Computed values

Task: estimate the SCAN result for SrPbCu2As2 [P-3m1] (on the lattice of SrCaCu2As2).
Answer: average DOS within approximately ±0.2 eV of the Fermi level 0.137 states/eV per atom

Task: estimate the HSE result for WRu8 [I4/mmm] (+1.5% shear strain between [001] and [110]).
Answer: average DOS within approximately ±0.2 eV of the Fermi level 0.829 states/eV per atom, strain energy 2.320 meV/atom and shear stress 3.688 GPa

Task: estimate the MS-PBEl result for VPtGe [P21/m].
Answer: average DOS within approximately ±0.2 eV of the Fermi level 0.485 states/eV per atom

Q: What does HLE17 give for LaRu2GeSi [I4mm] (+2.25% biaxial strain in the (001) plane, other dimensions held)?
A: The average DOS within approximately ±0.2 eV of the Fermi level is 0.565 states/eV per atom.

Task: estimate the GGA-PBEsol result for ScMnCu2 [P4/mmm].
Answer: average DOS within approximately ±0.2 eV of the Fermi level 0.796 states/eV per atom, Fermi-surface average of vF 3.247 10⁵ m/s, electron spin polarization in an energy window around EF -73.39 %, maximum local spin moment 2.542 Bohr magnetons, MCA energy (positive for easy-axis anisotropy) -0.037 meV/atom and MCA energy density (+ easy axis, − easy plane) -0.431 MJ/m³

Task: estimate the GGA-PBEsol result for Ca2Au4GaGe3 [P-4m2] (on the lattice of Ba2Au4GaGe3).
Answer: average DOS within approximately ±0.2 eV of the Fermi level 0.460 states/eV per atom

Task: estimate the r²SCAN+SOC result for Pd5Mg [C2/m].
Answer: average DOS within approximately ±0.2 eV of the Fermi level 1.149 states/eV per atom

Q: What does HISS give for Hf2CAs [P63/mmc] (-1% biaxial strain in the (0001) plane)?
A: The average DOS within approximately ±0.2 eV of the Fermi level is 0.347 states/eV per atom, the strain energy is 2.958 meV/atom and the direction-averaged in-plane stress σip (positive for tension) is -3.160 GPa.